Calculated properties

CaAu2Ga3 (P6/mmm) by DFT-PBEsol → wavenumber of the lowest-lying optical phonon at the Brillouin zone centre (negative if imaginary) -28.92 1/cm
LaY3Co4 (Imm2) by DFT-PBEsol → cell volume per atom 20.1 Å³/atom